SCAN predicts that Ta substituting for Mo in WMoS$_2$Te$_2$ [P$\bar{6}$m2] (1 of 4 replaced) (remark: doubtful: it includes the strain energy of another functional's geometry) has a substitutional energy of -1.4 eV.

rev-vdW-DF2 predicts that C substituting for N in BN [Fmm2] (+0.75% biaxial strain in the (010) plane, 1/12 doping) has a substitutional energy of 4.3 eV.

PBEsol predicts that P substituting for O in rutile GeO$_2$ [P4$_2$/mnm] (1 of 16 replaced) has a substitutional energy of 7.0 eV.

PBE gives Hf substituting for Ti in α-Ti [P63/mmc] (under +1.6% of biaxial strain in the (0001) plane, 1 in 36) (remark: doubtful: it includes the strain energy of another functional's geometry) a substitutional energy of 0.2 eV.

PBEsol gives N substituting for C (next to 1 Si) in ZrSiC$_2$ [R3m] (biaxially strained by +3.6% in the ordered crystal's own (0001) plane, 1 out of 14) a substitutional energy of -2.5 eV.

PBE predicts that C substituting for N in beta-TaNO [P2$_1$/c] (1 of 8 replaced) has a substitutional energy of 3.8 eV.

LAK gives Ag substituting for Ir (next to 3 Ni, 1 Ru and 6 Si) in RuIr$_3$Ni$_2$Si$_3$ [P3m1] (1 of 12 replaced) (remark: doubtful: it includes the strain energy of another functional's geometry) a substitutional energy of 2.4 eV.

PBE gives Zn substituting for Al (site 2 of 4) in Al$_7$P$_3$As$_4$ [C2] (1 of 14 replaced) a substitutional energy of 1.4 eV.

PBE+D3(BJ) gives Cl substituting for Se (site 1 of 3) in SnPtSSe$_3$ [P3m1] (1 of 12 replaced) a substitutional energy of 0.3 eV.

PBE gives Cl substituting for O (next to 2 Fe and 1 Nb) in FeNbO$_4$ [Cmmm] (+2% biaxial strain in the (001) plane ({001} in the parent tetragonal cell), 1/16 doping) (remark: not the ground state; doubtful: it includes the strain energy of another functional's geometry) a substitutional energy of 1.9 eV.

PBE predicts that Y substituting for Hf in HfZrO$_4$ [P$\bar{4}$m2] (1 of 4 replaced) (remark: doubtful: it includes the strain energy of another functional's geometry) has a substitutional energy of 2.0 eV.

PBE+D3(BJ) predicts that S substituting for Br (next to 2 Hg) in CdHgBr$_4$ [P$\bar{4}$m2] (+0.75% biaxial strain in the (001) plane, 1/16 doping) has a substitutional energy of 1.9 eV.

PBEsol predicts that Pb substituting for Ti (site 2 of 2) in HfTi$_3$N$_4$ [R$\bar{3}$m] (1 of 12 replaced) has a substitutional energy of 9.0 eV.

PET-OMAD-S (machine-learned potential) gives Ir substituting for Ru in RuCuGa4 [Pmmm] (1 in 4) a substitutional energy of -0.5 eV.

PBEsol predicts that Cd substituting for Zn in MgZnSnGeO6 [R3] (1 in 4) has a substitutional energy of 0.8 eV.

PBE+D3(BJ) gives Sb substituting for Sn (site 1 of 2) in MgZnSn4O10 [Amm2] (1 in 12) (remark: doubtful: it includes the strain energy of another functional's geometry) a substitutional energy of 1.5 eV.

SevenNet-0 (machine-learned potential) predicts that Nb substituting for Mo in MoGeSi [I4mm] (1 in 9) has a substitutional energy of 0.1 eV.

PBEsol gives Sn substituting for Zn in Li$_3$Zn [Fm$\bar{3}$m] (1 of 8 replaced) a substitutional energy of -1.4 eV.

PBEsol predicts that B substituting for C in Si$_2$CGe [R3m] (1 of 16 replaced) has a substitutional energy of -1.3 eV.

PBE predicts that In substituting for Si (site 2 of 2) in PdNiSi$_2$ [Pmn2$_1$] (1 of 16 replaced) has a substitutional energy of 0.7 eV.

rVV10 predicts that P substituting for S (site 7 of 7) in W$_2$Mo$_2$S$_7$Te [P1] (1 of 14 replaced) has a substitutional energy of 1.7 eV.

PBEsol predicts that Si substituting for Ga in InGaSe$_3$ [R32] (1 of 6 replaced) has a substitutional energy of 0.9 eV.

PBEsol gives As substituting for N in wurtzite AlN (1 of 18 replaced) (remark: doubtful) a substitutional energy of 5.3 eV.

PBE gives In substituting for Ir in Ir$_2$Pd [I4/mmm] (1 of 18 replaced) a substitutional energy of -0.1 eV.